Simulation summary

| Crystal | Symmetry | System | Method | Remark | Surface energy [J/m²] |
|---|---|---|---|---|---|
| HgZnS2 | Pmn21 | (100) surface, 9.8 Å film | MS1 | doubtful: it includes the strain energy of another functional's geometry | 0.25 |
| monoclinic SrSnS2 | P21/m | (110) facet, 8.8 Å film | r²SCAN | - | 0.31 |
| Ni4GeSi3 | Pmn21 | (010) surface, 10.4 Å film | HISS | doubtful: it includes the strain energy of another functional's geometry | 2.46 |
| orthorhombic BaZnO2 | Pnma | (100) facet, 6.0 Å film | PET-OMAD-S (machine-learned potential) | - | 0.82 |
| tetragonal Ir8Co | I4/mmm | (100) facet, 8.0 Å film | HSE06 | doubtful: it includes the strain energy of another functional's geometry | 2.65 |
| trigonal BaTa2O6 | P-31m | (11-20) facet, 8.0 Å film | BEEF-vdW | doubtful: it includes the strain energy of another functional's geometry | 0.84 |
| V3Zn3Al | P63/m | (0001) surface, 10.9 Å film | GAM | doubtful: it includes the strain energy of another functional's geometry | 2.03 |
| trigonal Al4PAsSb2 | P3m1 | (11-20) facet, 6.2 Å film | PET-OMAD-S+D3(BJ) (machine-learned potential) | - | 0.87 |
| tetragonal BaCuBi | I41md | (110) facet, 5.0 Å film | r²SCAN | - | 0.53 |
| Ag2Cr2SiS6 | C2/m | (010) surface, 10.2 Å film | r2SCAN+rVV10 | not the ground state; doubtful: it includes the strain energy of another functional's geometry | 0.89 |
| rhombohedral TiMoC2 | R-3m | (10-10) facet, 5.3 Å film | r2SCAN+rVV10 | doubtful: it includes the strain energy of another functional's geometry | 3.55 |
| rhombohedral La3Pd2Ag | R-3c | (11-20) facet, 3.8 Å film | r²SCAN | doubtful: the cell's symmetry or starting geometry may have kept it from a lower structure | 0.90 |
| monoclinic La2NiRuO6 | P21/c | (010) facet, 5.6 Å film | r²SCAN | - | 1.31 |
| ScAg2Zn | Cmcm | (001) surface, 9.2 Å film | GGA-PBEsol | - | 1.27 |
| Ta5Ru3 | P4/mmm | (110) surface, 11.2 Å film | MACE-MPA-0 (machine-learned potential) | - | 2.30 |
| La2MnNiO6 | P21/c | (010) surface, 8.1 Å film | GGA-PBEsol | - | 1.32 |